Computed values

| Crystal | Case | Functional | Remark | C_Q(¹⁷O) [MHz] | Quadrupole asymmetry parameter η |
|---|---|---|---|---|---|
| amorphous InGaZnO4 (cooled at 270 K/ps) | O atom (bonded to 3 Zn at 1.87 to 1.91 Å), defect-free, quenched sample 5 | DFT (r2SCAN) | such values missed their lab check; a learned potential made the glass | 4.88 | 0.08 |